1. Nb2VNi [Ama2]: rev-vdW-DF2 calculated band gap 0.00 eV
2. CdLiRbSe2 [I-4m2, no. 119]: SevenNet-0 (machine-learned potential) volume 28.2 Å³/atom
3. AgNaPbSe2 [P2/c, no. 13]: PET-OMat-S (machine-learned potential) formation energy -0.54 eV/atom
4. CdGa4SSb4 [R3m, no. 160], +0.8% uniaxial strain along [11-20]: vdW-DF2 volume 32.2 Å³/atom
5. NbTi2SiC4 [P3m1]: N12 density of states within about 0.2 eV of the Fermi level 0.435 states/eV per atom
6. CoSSeSn3Ti3 [P-6, no. 174]: r²SCAN volume 18.8 Å³/atom
7. MgHg3Se3Te [P3m1]: r²SCAN shear modulus (Hill average) 13.63 GPa, Young's modulus (Hill average) 37.25 GPa, elastic constant C11 65.49 GPa, elastic constant C12 40.05 GPa, elastic constant C13 32.46 GPa, elastic constant C33 76.61 GPa
8. CoFePd6 [P4/mmm, no. 123]: PET-OMat-S (machine-learned potential) formation energy -0.03 eV/atom
9. NbRh5 [Cmmm, no. 65], -1.6% biaxial strain in the (010) plane: r²SCAN volume 14.1 Å³/atom
10. BaCdAsF [P4/nmm], +0.75% uniaxial strain along [001]: LDA hole mass (harmonic mean over directions) 0.335 m_e, energy relative to the unstrained cell 0.181 meV/atom, uniaxial stress, positive in tension 0.348 GPa
11. Sn2Si4GeC [Pm], at 6 GPa: WC density of states within about 0.2 eV of the Fermi level 0.125 states/eV per atom
12. C6H9N3S2 [P21, no. 4]: GW (G0W0@r2SCAN) calculated band gap 3.87 eV
13. ReSnTeS2Se [Cm], +3% biaxial strain in the (010) plane, other dimensions held: GGA-PBEsol calculated band gap 0.00 eV
14. Ag5FCl4 [I4/mmm]: GGA-PBEsol formation energy -0.48 eV/atom
15. Sc2CuAgO4 [P-6m2]: GW (G0W0@PBE) calculated smallest direct gap 3.250 eV
16. C8H20Cl4Se2Sn [P21/c, no. 14], at 0.5 GPa: SG4 electron effective mass 1.74 m_e
17. Br6NbV [Fm-3m, no. 225]: r²SCAN formation energy -1.04 eV/atom
18. PdSc5Si4 [P4/mmm, no. 123]: vdW-DF2 volume 19.1 Å³/atom
19. GeIn4STe6 [P-3m1, no. 164]: r2SCAN+rVV10 density of states within about 0.4 eV of the Fermi level 0.252 states/eV per atom
20. bcc elemental iron [Im-3m, no. 229], +2% biaxial strain in the (110) plane: r²SCAN density of states within about 0.2 eV of the Fermi level 0.659 states/eV per atom, mean Fermi velocity 4.970 10⁵ m/s, spin polarisation near the Fermi level -66.53 %, largest spin moment on one atom 2.834 μB [measured: unstrained Fe (Im-3m): ordered moment 2.2 μB (for Fe, polarized neutron diffraction)]
21. Cs2H6Pd [Fm-3m, no. 225]: r²SCAN calculated smallest direct gap 3.750 eV
22. BiRhSe [P213, no. 198], +3% biaxial strain in the (111) plane: SevenNet-l3i5 (machine-learned potential) energy relative to the unstrained cell 14.76 meV/atom, mean in-plane stress, positive in tension 3.516 GPa
23. Ni4Au3 [I4/mmm]: PET-OMat-S (machine-learned potential) lowest optical phonon at the zone centre (negative if imaginary) 50.63 cm⁻¹
24. Cu4NiRu5 [P3m1, no. 156]: HSEsol calculated band gap 0.00 eV